Compound & Space group & System & Theory & Remark & ⁹¹Zr dipolar hyperfine term T (A∥ = a$_{iso}$ + 2T) [MHz] \\
\hline
monoclinic zirconium dioxide & No. 14 & C incorporated on the O sublattice next to H in an interstitial position (C$_{\mathrm{O}}$–H$_{\mathrm{i}}$), charge 0, spin 1/2, on the O site with 3 Zr at a mean 2.09 Å, about C1 symmetry, nucleus: Zr with 6 O at 2.04 to 2.29 Å and 1 C at 2.33 Å, 2.33 Å from the atom with the most spin & PBEsol on HSE06 geometries & this charge is never the stable one; the isotropic part lacks core polarization & -6.42 \\